Compound, Symmetry, Method, Remark, Result, experiment
CuLaSe3Sr, Cmcm, r²SCAN+rVV10, without LO-TO splitting, highest Γ-point phonon frequency 191 cm-1, -
germanium(IV) sulfide, Ibam, r²SCAN+rVV10, -, maximum phonon wavenumber 455 cm-1; DOS-weighted average phonon frequency ω_av 234 cm-1; Debye temperature from the first moment of the phonon density of states 449 K; largest phonon band gap 50 cm-1; zero-point energy 43.5 meV/atom; specific heat c_v at 298 K 0.478 kJ/(kg K), GeS2 (amorphous): Debye temperature = 170 K (low-temperature limit)
Co2Si2Zr, I4/mmm, r²SCAN, without LO-TO splitting, highest Γ-point phonon frequency 510 cm-1, -
K2Cd(CO3)2, R-3m, r²SCAN, -, average phonon frequency of the K atoms 139 cm-1; average phonon frequency of the Cd atoms 124 cm-1; average phonon frequency of the C atoms 989 cm-1; average phonon frequency of the O atoms 474 cm-1, -